Simulation summary

Q: What does r2SCAN+rVV10 give for the reaction Al-O + H2O → Al-OH + H-O of one molecule with one Al-O bond in amorphous Al2O3 (mean over 3 typical bonds) (remark: barely checked against measurements; a learned potential made the glass; probably about 0.2 eV too low, to judge by coupled cluster on molecules; the search is unsure in glasses with a metal; many such bonds gave no path; at some sites the attacked bond doesn't fully break; at some sites it includes a lasting rearrangement of the glass; at some sites a higher saddle may lie on the way)?
A: The transition-state energy (relative to the free gas and the empty glass) is 1.93 eV.

Q: What does r2SCAN+rVV10 give for the reaction [CHO2]* + MoCl5 → Cl* + [CHO2]MoCl4 at a full inhibitor layer of HCOOH (bound by HCOOH + OH* → CHO2* + H2O; 4.1 per nm²) on amorphous SiO2 with 4.1×10¹⁴ OH/cm² (1.45 nm² surface unit cell) (remark: not checked against measurements; an unconfirmed saddle; one patch of a glass that a learned potential made; the slab has a lower form)?
A: The transition-state energy (relative to the separated reactants) is 0.24 eV and the activation barrier (from the adsorbed state) is 1.20 eV.

Q: What does rev-vdW-DF2 on r2SCAN+rVV10 geometries give for the reaction Si-CH3 + H2 → Si-H + CH4 of one molecule with one Si-CH3 bond in amorphous carbon-doped silicon oxide (SiCOH) with a methyl/Si molar ratio of one third (represented by Si30C10O55H30) (scissile bond of 1.83 Å chosen to give a low-energy transition structure, attacked Si center bearing 3 O and 1 C, departing C bearing 3 H and 1 Si, angled 107°, 112° and 113° from that bond) (remark: barely checked against measurements; the glass is a bond-switching model; other bonds change too; probably about 0.2 eV too low, to judge by coupled cluster on molecules)?
A: The transition-state energy (relative to the free gas and the empty glass) is 2.84 eV and the activation barrier (from the molecule's lowest state beside the bond) is 2.93 eV.

Task: estimate the rev-vdW-DF2 on r2SCAN+rVV10 geometries result for the reaction Si-O + H2O → Si-OH + H-O of one molecule with one Si-O bond in amorphous SiO_x network with stoichiometry x = 1.75 (represented by Si40O70) (at a typical Si–O–Si linkage of 139°, breaking bond 1.63 Å, target Si bonded to 4 O, leaving O to 2 Si) (remark: barely checked against measurements; the glass is a bond-switching model; probably about 0.2 eV too low, to judge by coupled cluster on molecules; the highest of 2 saddles; a higher saddle may lie on the way).
Answer: transition-state energy (relative to the free gas and the empty glass) 1.51 eV and activation barrier (from the molecule's lowest state beside the bond) 2.05 eV

Q: What does rev-vdW-DF2//r2SCAN+rVV10 give for the reaction Hf(NMe2)4 → Hf(NMe2)3* + NMe2* (Hf(NMe2)4 = tetrakis(dimethylamido)hafnium) at a full inhibitor layer of butyl(dimethylamino)dimethylsilane (bound by SiMe2(nBu)(NMe2) → SiC8H20N* + ½ H2; 1.3 per nm²) on bare Cu(111) (1.48 nm² cell) (remark: not checked against measurements; an unconfirmed saddle; the inhibitors move aside, over an unknown barrier)?
A: The transition-state energy (relative to the separated reactants) is 0.46 eV and the activation barrier (from the adsorbed state) is 1.20 eV.

Task: estimate the r2SCAN+rVV10 result for the reaction Al-O + H2O → Al-OH + H-O of one molecule with one Al-O bond in a-MgAl2O4 (on average for 2 bonds taken as representative) (remark: barely checked against measurements; a learned potential made the glass; probably about 0.2 eV too low, to judge by coupled cluster on molecules; the search is unsure in glasses with a metal; many such bonds gave no path; the molecule may have easier ways to react; at some sites the attacked bond doesn't fully break; at some sites a higher saddle may lie on the way).
Answer: transition-state energy (relative to the free gas and the empty glass) 1.70 eV

Task: estimate the rev-vdW-DF2 on r2SCAN+rVV10 geometries result for the reaction Si-O + H2O → Si-OH + H-O of one molecule with one Si-O bond in a-Si2N2O (for one representative 1.61 Å Si–O bond, attacked Si coordinated by 3 O and 1 N, leaving O by 2 Si, Si–O–Si angle 122°) (remark: barely checked against measurements; a learned potential made the glass; probably about 0.2 eV too low, to judge by coupled cluster on molecules; the attacked bond doesn't fully break).
Answer: transition-state energy (relative to the free gas and the empty glass) 2.30 eV and activation barrier (from the molecule's lowest state beside the bond) 2.39 eV

Q: What does optB88-vdW//r2SCAN+rVV10 give for the reaction Hf(MeCp)2Me(OMe) → C14H19HfO* + H* (by C-H scission; Hf(MeCp)2Me(OMe) = methoxo(methyl)bis(methylcyclopentadienyl)hafnium) at a full inhibitor layer of acetylacetone (enol) (bound by Hacac → C5H7O2* + ½ H2; 2.5 per nm²), less one molecule per cell, on clean Ru(0001) (1.57 nm² surface unit cell) (remark: not checked against measurements)?
A: The transition-state energy (relative to the separated reactants) is 0.01 eV, the activation barrier (from the adsorbed state) is 1.27 eV, the shift of the transition-state energy by the inhibitor (inhibited less uninhibited surface, each at its best site) is 1.58 eV and the reaction energy (from the separated reactants to the adsorbed products) is -0.54 eV.

Task: estimate the optB88-vdW//r2SCAN+rVV10 result for the reaction Ru(tmm)(CO)3 → C7H5O3Ru* + H* (by C-H scission; Ru(tmm)(CO)3 = tricarbonyl(trimethylenemethane)ruthenium) at a full inhibitor layer of acetic acid (bound by AcOH + OH* → C2H3O2* + H2O; 5.7 per nm²) on wurtzite CoO(0001) with 5.7 bridging OH per nm² (a model of cobalt's native oxide) (1.40 nm² cell) (remark: not checked against measurements; from a constrained structure, not a true saddle; this method nearly closes the oxide's gap).
Answer: transition-state energy (relative to the separated reactants) 2.76 eV, activation barrier (from the adsorbed state) 3.32 eV and shift of the transition-state energy by the inhibitor (inhibited less uninhibited surface, each at its best site) 2.56 eV

Q: What does r2SCAN on r2SCAN+rVV10 geometries give for the reaction Si-C + H2O → Si-OH + H-C of one molecule with one Si-C bond in hydrogenated amorphous silicon carbonitride (a-SiCN:H, 21 at.% H, Si46N32C26H28 cell) (attack on Si bonded to 2 N and 2 C, cleaving one typical 1.9 Å bond to C that carries 2 H and 2 Si, at 107°, 110° and 112° to that bond) (remark: barely checked against measurements; the glass is a bond-switching model; this glass's gap and easiest reactions may be those of defects; probably about 0.2 eV too low, to judge by coupled cluster on molecules)?
A: The transition-state energy (relative to the free gas and the empty glass) is 2.56 eV.

Q: What does optB88-vdW//r2SCAN+rVV10 give for the reaction N-H* + HfCp(NMe2)3 → N-Hf(C5H5)(NMe2)2* + HNMe2 (HfCp(NMe2)3 = (cyclopentadienyl)tris(dimethylamido)hafnium) at a full inhibitor layer of butylamine (bound by BuNH2 → C4H11N*; 1.7 per nm²) on NH2/NH-terminated amorphous Si3N4 (4.3 NH2/nm², 4.3 NH/nm²) (1.16 nm² surface unit cell) (remark: not checked against measurements; an unconfirmed saddle; its edge-sharing tetrahedra may be unusually reactive; one patch of a glass that a learned potential made; the slab has a lower form)?
A: The transition-state energy (relative to the separated reactants) is -0.15 eV, the activation barrier (from the adsorbed state) is 1.19 eV and the shift of the transition-state energy by the inhibitor (inhibited less uninhibited surface, each at its best site) is 0.46 eV.

Q: What does rev-vdW-DF2//r2SCAN+rVV10 give for the reaction Mo(MeCp)(CO)2(NO) → O* + C8H7MoNO2* (Mo(MeCp)(CO)2(NO) = dicarbonyl(methylcyclopentadienyl)(nitrosyl)molybdenum) at a full inhibitor layer of acetylacetone (enol) (bound by Hacac → C5H7O2* + ½ H2; 3.4 per nm²) on bare TiN(100) (1.78 nm² cell) (remark: not checked against measurements)?
A: The transition-state energy (relative to the separated reactants) is 1.69 eV and the shift of the transition-state energy by the inhibitor (inhibited less uninhibited surface, each at its best site) is 3.44 eV.

Task: estimate the r2SCAN+rVV10 result for the reaction Si-C + HCl → Si-Cl + H-C of one molecule with one Si-C bond in carbon-bridged OSG (SiCOH) with bridging CH2:O = 1:3 (model Si32C16O48H32) (lowest value found among bonds of this type) (remark: barely checked against measurements; the glass is a bond-switching model; probably about 0.2 eV too low, to judge by coupled cluster on molecules).
Answer: transition-state energy (relative to the free gas and the empty glass) 1.07 eV

Q: What does r2SCAN on r2SCAN+rVV10 geometries give for the reaction Si-O + H2O → Si-OH + H-O of one molecule with one Si-O bond in a-Na2Si2O5 (one representative 1.58 Å bond forming angles of 92°, 108° and 132° at O, with 4 O ligands on the attacked Si and 1 Si and 3 Na on the leaving O) (remark: barely checked against measurements; a learned potential made the glass; other bonds change too; probably about 0.2 eV too low, to judge by coupled cluster on molecules; the search is unsure in glasses with a metal; the attacked bond doesn't fully break)?
A: The transition-state energy (relative to the free gas and the empty glass) is 1.19 eV.

Q: What does r2SCAN+rVV10 give for the reaction MoO2Br2 → MoO2Br* + Br* on hydroxylated m-ZrO2(-111) with 4.5 × 10¹⁴ bridging OH/cm² (1.33 nm² surface unit cell) (remark: this method missed its lab check on barriers; an approximate top, which may be no true saddle; an unconfirmed saddle)?
A: The transition-state energy (relative to the separated reactants) is -2.62 eV.

Q: What does r2SCAN+rVV10 give for the reaction Ru(EtCp)2 → C14H17Ru* + H* (by C-H scission; Ru(EtCp)2 = bis(ethylcyclopentadienyl)ruthenium) at a full inhibitor layer of pyridine (bound by pyridine → C5H4N* + ½ H2; 4.7 per nm²) on clean W(110) (1.48 nm² surface unit cell) (remark: not checked against measurements; the inhibitors move aside, over an unknown barrier)?
A: The transition-state energy (relative to the separated reactants) is 1.47 eV, the activation barrier (from the adsorbed state) is 2.24 eV, the shift of the transition-state energy by the inhibitor (inhibited less uninhibited surface, each at its best site) is 5.50 eV and the reaction energy (from the separated reactants to the adsorbed products) is 0.66 eV.

Task: estimate the optB88-vdW//r2SCAN+rVV10 result for the reaction [C2H3O2]* + MoO2Cl2 → Cl* + [C2H3O2]MoO2Cl* at a full inhibitor layer of acetic acid (bound by AcOH + OH* → C2H3O2* + H2O; 4.1 per nm²), less one molecule per cell, on amorphous TiO2 with 4.1×10¹⁴ OH/cm² (1.46 nm² surface unit cell) (remark: not checked against measurements; from a constrained structure, not a true saddle; one patch of a glass that a learned potential made).
Answer: transition-state energy (relative to the separated reactants) -0.39 eV and activation barrier (from the adsorbed state) 0.59 eV

Task: estimate the ωB97M-V//r2SCAN+rVV10 result for the reaction [C4H9S]* + Hf(NEtMe)4 → NEtMe* + [C4H9S]Hf(NEtMe)3 (Hf(NEtMe)4 = tetrakis(ethylmethylamido)hafnium) at a full inhibitor layer of butanethiol (bound by BuSH + OH* → C4H9S* + H2O; 3.3 per nm²) on amorphous HfO2 with 6.7×10¹⁴ OH/cm² (1.19 nm² surface unit cell) (remark: not checked against measurements; from a constrained structure, not a true saddle; one patch of a glass that a learned potential made).
Answer: transition-state energy (relative to the separated reactants) -0.14 eV and activation barrier (from the adsorbed state) 0.84 eV

Task: estimate the HSE06-D3(BJ)//r2SCAN+rVV10 result for the reaction [C2H3O2]* + MoCl5 → Cl* + [C2H3O2]MoCl4* at a full inhibitor layer of acetic acid (bound by AcOH + OH* → C2H3O2* + H2O; 3.9 per nm²), less one molecule per cell, on amorphous Ta2O5 with 4.7×10¹⁴ OH/cm² (1.27 nm² surface unit cell) (remark: not checked against measurements; a higher saddle may lie on the way; an unconfirmed saddle; one patch of a glass that a learned potential made; other bonds change too; the slab has a lower form).
Answer: transition-state energy (relative to the separated reactants) -1.33 eV and activation barrier (from the adsorbed state) 0.48 eV

Q: What does optB88-vdW//r2SCAN+rVV10 give for the reaction [C2H3O2]* + HfCl4 → Cl* + [C2H3O2]HfCl3* at a full inhibitor layer of acetic acid (bound by AcOH → C2H3O2* + ½ H2; 6.8 per nm²) on bare Co(0001) (1.47 nm² cell) (remark: not checked against measurements; the top may be a constrained point on the way into the layer)?
A: The transition-state energy (relative to the separated reactants) is -0.71 eV.

Task: estimate the PBE0-D3(BJ) on r2SCAN+rVV10 geometries result for the reaction Si-H + H2O → Si-OH + H2 of one molecule with one Si-H bond in hydrogenated amorphous silicon carbonitride (a-SiCN:H, 39 at.% H, Si36N22C28H54 cell) (lowest value found among bonds of this type) (remark: barely checked against measurements; the glass is a bond-switching model; probably about 0.2 eV too low, to judge by coupled cluster on molecules).
Answer: transition-state energy (relative to the free gas and the empty glass) 1.29 eV

Task: estimate the optB88-vdW//r2SCAN+rVV10 result for the reaction Ru(EtCp)(dmpd) → Ru(EtCp)* + dmpd* (Ru(EtCp)(dmpd) = (2,4-dimethylpentadienyl)(ethylcyclopentadienyl)ruthenium) on clean Mo(110) (1.12 nm² surface unit cell) (remark: r2SCAN+rVV10 missed its lab check on barriers; a higher saddle may lie on the way).
Answer: transition-state energy (relative to the separated reactants) -2.46 eV and largest barrier from a minimum on the path itself 0.66 eV

Task: estimate the optB88-vdW//r2SCAN+rVV10 result for the reaction Hf(NMe2)4 → C8H23HfN4* + H* (by C-H scission; Hf(NMe2)4 = tetrakis(dimethylamido)hafnium) at a full inhibitor layer of pyridine (bound by pyridine → C5H4N* + H*; 3.8 per nm²), less one molecule per cell, on bare C54-TiSi2(001) slab (1.57 nm² surface unit cell) (remark: not checked against measurements; from a constrained structure, not a true saddle; its electronic state is in doubt; the slab has a lower form).
Answer: transition-state energy (relative to the separated reactants) 0.66 eV, activation barrier (from the adsorbed state) 1.83 eV and shift of the transition-state energy by the inhibitor (inhibited less uninhibited surface, each at its best site) 2.97 eV

Task: estimate the r2SCAN+rVV10 result for the reaction Si-CH3 + NH3 → Si-NH2 + CH4 of one molecule with one Si-CH3 bond in porous organosilicate glass (SiCOH) with two methyl groups to three Si (modelled as Si27C18O45H54) (at one 1.83 Å bond picked as typical, with the attacked Si bonded to 3 O and 1 C, and the leaving C to 3 H and 1 Si at angles of 110°, 110° and 112° to the bond) (remark: barely checked against measurements; the glass is a bond-switching model; probably about 0.2 eV too low, to judge by coupled cluster on molecules).
Answer: transition-state energy (relative to the free gas and the empty glass) 2.01 eV and activation barrier (from the molecule's lowest state beside the bond) 2.34 eV

Task: estimate the r2SCAN+rVV10 result for the reaction Si-N + H2 → Si-H + H-N of one molecule with one Si-N bond in a-SiN:H with 20 at.% H (Si44N62H26 model) (a single typical 1.71 Å bond between the attacked Si (bound to 4 N) and the leaving N (bound to 3 Si, angles to the bond 117° and 126°)) (remark: barely checked against measurements; the glass is a bond-switching model; probably about 0.2 eV too low, to judge by coupled cluster on molecules; the attacked bond doesn't fully break).
Answer: transition-state energy (relative to the free gas and the empty glass) 2.62 eV and activation barrier (from the molecule's lowest state beside the bond) 2.53 eV

Q: What does PBE0-D3(BJ) on r2SCAN+rVV10 geometries give for the reaction As-As + H2O → As-OH + H-As of one molecule with one As-As bond in amorphous As2Se3 (lowest found in a search over such bonds) (remark: barely checked against measurements; a learned potential made the glass; probably about 0.2 eV too low, to judge by coupled cluster on molecules; a higher saddle may lie on the way)?
A: The transition-state energy (relative to the free gas and the empty glass) is 1.04 eV.

Task: estimate the PBE0-D3(BJ) on r2SCAN+rVV10 geometries result for the reaction Ga-O + H2 → Ga-H + H-O of one molecule with one Ga-O bond in a-InGaZnO4 (at one 1.89 Å bond between the attacked Ga (bonded to 5 O) and the leaving O (bonded to 2 Ga and 1 Zn, at 96° and 149° to the bond), selected for its low transition state) (remark: barely checked against measurements; a learned potential made the glass; other bonds change too; probably about 0.2 eV too low, to judge by coupled cluster on molecules; the search is unsure in glasses with a metal; reducing the cations instead may be far more favourable; the attacked bond doesn't fully break).
Answer: transition-state energy (relative to the free gas and the empty glass) 0.93 eV

Task: estimate the r2SCAN on r2SCAN+rVV10 geometries result for the reaction Si-O + H2O → Si-OH + H-O of one molecule with one Si-O bond in a-Zn2SiO4 (at one 1.6 Å bond between the attacked Si (bonded to 4 O) and the leaving O (bonded to 1 Si and 1 Zn, bond angle 109°), selected for its low transition state) (remark: barely checked against measurements; a learned potential made the glass; other bonds change too; probably about 0.2 eV too low, to judge by coupled cluster on molecules; the search is unsure in glasses with a metal; the highest of 2 saddles).
Answer: transition-state energy (relative to the free gas and the empty glass) -0.04 eV